Simulation summary

Q: What does GGA-PBEsol give for monoclinic BaAgAuF₆ in C2, no. 5 (+2.25% shear strain between [001] and [010])?
A: The lowest zone-centre optic mode frequency (negative when imaginary) is 48.66 cm^-1.

Q: What does rVV10 give for orthorhombic silicon ditelluride in Ibam, no. 72 (+1.5% biaxial strain in the (001) plane, other dimensions held)?
A: The lowest zone-centre optic mode frequency (negative when imaginary) is 42.26 cm^-1.

Task: estimate the GGA-PBEsol result for tetragonal WPt₂Ni in I4/mmm, no. 139.
Answer: lowest zone-centre optic mode frequency (negative when imaginary) 119.3 cm^-1, phonon contribution to the basal-plane electrical resistivity at 300 K 18.89 uOhm cm, c-axis resistivity due to electron-phonon scattering at 300 K 33.85 uOhm cm, λ_ep 0.366 and average distance an electron travels between collisions at 300 K 5.774 nm

Task: estimate the HSE06 hybrid DFT result for tetragonal V₂In in I4/mmm, no. 139.
Answer: lowest zone-centre optic mode frequency (negative when imaginary) 163.9 cm^-1

Q: What does DFT-LDA give for LiCd2GaS4 in I-42m?
A: The lowest zone-centre optic mode frequency (negative when imaginary) is 67.07 cm^-1.

Q: What does HSE03 give for Tl3AsSe3 in R3m?
A: The lowest zone-centre optic mode frequency (negative when imaginary) is 18.46 cm^-1.

Task: estimate the SevenNet-0 (machine-learned potential) result for Sr3CaH8 in I4/mmm.
Answer: lowest zone-centre optic mode frequency (negative when imaginary) 105.2 cm^-1

Q: What does HSE06 hybrid DFT give for trigonal KCdSbCl₆ in P312, no. 149 (-1% biaxial strain in the (0001) plane)?
A: The lowest zone-centre optic mode frequency (negative when imaginary) is 29.97 cm^-1.